DFT results

HSE06 hybrid DFT predicts that Ge on Hf's site near the interface of monoclinic HfO2(001) on amorphous SiO2 (0.5 Å into the monoclinic HfO2 from interface 2, at a site bonded to 7 O) (remark: one site in one model; this method missed its lab check) has an isotropic O-17 hyperfine coupling constant of the atom with the largest spin density, charge state +1 of -46.6 MHz.